First-principles data

At the PBEsol level, epsilon-TaN [No. 189] shows a total energy with respect to the WC structure type of -8.89 meV/atom.